At the r2SCAN meta-GGA level, orthorhombic Ag1 Al4 Ni1 Pt1 Rh1 (#47) shows a near-Fermi-level density of states (DOS, window half-width ≈ 0.2 eV) of 0.363 states/eV per atom.

According to r²SCAN+D3(BJ), triclinic C7H9NO2Se (#1) (lattice parameters set to C7H9NO2S values) (remark: doubtful) has a hole effective mass m_h* harmonically averaged over directions of 3.373 m0.

At the r2SCAN meta-GGA level, trigonal Al5 In1 N6 (#156) (under biaxial strain of -1% in the (0001) plane) shows a hole effective mass m_h* harmonically averaged over directions of 0.811 m0, an E_strain of 3.227 meV/atom and a mean biaxial stress (tension positive) of -4.447 GPa.

According to vdW-DF3-opt1, monoclinic As1 Ge1 Ru2 Sr1 (#8) has a near-Fermi-level density of states (DOS, window half-width ≈ 0.4 eV) of 0.482 states/eV per atom.

At the rev-vdW-DF2 level, tetragonal Au2 Ca2 F2 S1 Te1 (#99) shows a lowest optical phonon frequency at Γ (imaginary shown as negative) of -84.87 cm⁻¹.

According to PET-OMat-S (machine-learned potential), cubic Co1 O6 Sr2 W1 (#225) (ε_biax = +1.6% in the (001) plane, all other strains zero) has an E_strain of 5.560 meV/atom and a mean biaxial stress (tension positive) of 4.192 GPa.

At the DFT (PBEsol) level, tetragonal Fe2 N1 Ni1 Pt1 (#123) (at a pressure of 10 GPa) shows a transverse wave speed c_T in a polycrystalline solid of 3.096 km/s and a Debye temperature from elastic constants of 472.2 K.

At the BEEF-vdW level, tetragonal Ca1 Mo2 O8 Sr1 (#82) shows an E_f of -2.66 eV per atom.

According to r2SCAN meta-GGA, trigonal Hg2 Se1 Te2 Zn1 (#156) (at a pressure of 2 GPa) has a change in cell volume of -4.040 %.

At the r2SCAN meta-GGA level, hexagonal Ba1 Rh2 Sn1 (#194) (under biaxial strain of -2% in the (10-10) plane) shows a calculated energy band gap of 0.00 eV.

At the TPSS level, rhombohedral C5 Pb4 Si1 (#160) shows a near-Fermi-level density of states (DOS, window half-width ≈ 0.2 eV) of 0.384 states/eV per atom.

According to MN12-SX, tetragonal Ag6 Al1 Ni1 (#123) has a calculated energy band gap of 0.00 eV.

According to DFT (PBEsol), hexagonal Au5 Zn1 (#189) has a bulk elastic modulus of 165 GPa.

According to PBEsol+DMFT, CdI2-type PdTe2 has a max. long-lived d moment (PM state) of 0.032 μB, a maximum short-time (τ = 0) d-shell moment of 0.818 μB and a quasiparticle mass enhancement factor m*/m_b of 1.018.

According to DFT (PBEsol), orthorhombic La1 N1 O2 Ti1 (#24) (remark: doubtful) has a hole effective mass m_h* harmonically averaged over directions of 0.857 m0.

Experimentally, Co2FeAl (Fm-3m) has a saturation moment per atom of 1.32 μB (L2_1, 4 K). At the WC level, Co2FeAl (Fm-3m) shows a net magnetization of 1.24 μB per atom.

According to r2SCAN meta-GGA, trigonal Cd7 Hg1 Se7 Te1 (#156) (remark: doubtful: the gap is so narrow that the bands may be inverted) has an electron effective mass of 0.07 m0.

According to r2SCAN meta-GGA, Cu2GeSSe2 (Cmc21) (remark: doubtful) has a hole effective mass m_h* harmonically averaged over directions of 1.053 m0.

At the PET-OMAD-S (machine-learned potential) level, orthorhombic Ba1 Ga2 Pb1 Zn1 (#44) (remark: without LO-TO splitting) shows a highest optical phonon frequency at Γ of 196 cm⁻¹.

At the PET-OMAD-S (machine-learned potential) level, orthorhombic Ir1 O8 Ti2 W1 (#35) (uniaxial [001] strain of -1.5%) shows a volume of 10.6 Å³/atom.

At the PET-OMAD-S+D3(BJ) (machine-learned potential) level, trigonal Mg1 S3 Te3 Zn5 (#156) (uniaxial ε_[11-20] = +1.5%, ε_⊥ = 0) shows an E_strain of 1.555 meV/atom and a σ (uniaxial, tension positive) of 1.403 GPa.

At the mTASK level, tetragonal Al1 Cu1 Mg2 S4 (#121) (lattice parameters set to Mg2CuAlSe4 values) shows an electron effective mass of 0.31 m0.

According to r2SCAN meta-GGA, rhombohedral Br6 Na1 Os1 (#166) (at a pressure of 1 GPa) has a volume of 33.4 Å³/atom.

At the PET-OMAD-S (machine-learned potential) level, trigonal Bi1 Cd1 Sb1 Zn2 (#164) (under biaxial strain of -1.5% in the (0001) plane) shows a volume of 24.0 Å³/atom.